DFT results

reaction Rh(hfac)(CO)2* → Rh(CO)2* + hfac* on Rh(211) precovered with 5.6 Al per nm², 1.78 nm² cell, hfac: hexafluoroacetylacetonate; rev-vdW-DF2 (remark: this method missed its lab check on clean surfaces' barriers; it binds differently on the clean surface; DFT didn't follow the whole path; the clean surface's value is doubtful); E_TS(covered) − E_TS(clean), both relative to the gas phase: -0.10 eV